Task: estimate the r²SCAN+rVV10 result for Bi2SnO4 [P42/mbc, No. 135].
Answer: mean atomic volume 16.4 Å³ per atom

Q: What does r²SCAN+rVV10 give for W2As3 [C2/m] (no spin)?
A: The formation energy from the elements is 0.06 eV/atom.

Q: What does r²SCAN+rVV10 give for Zr2O3(CO3) [C2/m, No. 12]?
A: The magnetization M is 0.00 μB per atom.

Task: estimate the r²SCAN+U result for SrLaFeWO6 [P21/m, No. 11].
Answer: maximum on-site magnetic moment 3.40 μ_B, μ_0M_s 0.00 T and E(lowest non-FM order) − E(FM) -48 meV per magnetic atom

Task: estimate the r²SCAN result for Na3CdOF3 [P4/mmm, No. 123].
Answer: formation energy from the elements -2.51 eV/atom

Task: estimate the r²SCAN+U result for olivine LiMnPO4.
Answer: magnetization M 0.00 μB per atom

Task: estimate the r²SCAN+rVV10 result for MgWMo2Se6 [P-1, No. 2].
Answer: mean atomic volume 20.4 Å³ per atom

Q: What does DD-RSH-CAM with spin-orbit coupling give for ZnAl2Se4 [Fd-3m]?
A: The computed DD-RSH-CAM minimum direct gap minus fundamental gap is 0.00 eV.

Q: What does r²SCAN+rVV10 give for Ru3P4 [P21/m, No. 11]?
A: The maximum on-site magnetic moment is 0.19 μ_B, the μ_0M_s is 0.00 T, the Fermi-level spin polarization magnitude is 0.00 % and the E(lowest non-FM order) − E(FM) is -4 meV per magnetic atom.

Q: What does r²SCAN+rVV10 give for Ni2GeTe5 [Pm, No. 6]?
A: The mean atomic volume is 23.9 Å³ per atom.

Q: What does r²SCAN give for Nb3C [Pnma, No. 62]?
A: The formation energy from the elements is -0.18 eV/atom.

Task: estimate the r²SCAN result for K2CoO3 [C2/m, No. 12].
Answer: mean atomic volume 17.6 Å³ per atom